Calculations on the (1 0 1) surface plane of Rh1 Ta1 in P4/mmm (9.1 Å thick layer) with HSE (remark: doubtful: the cells may differ in a second way, such as a distortion that only some of them made, so their differences needn't come from the stated change) yield a work function of 4.64 eV.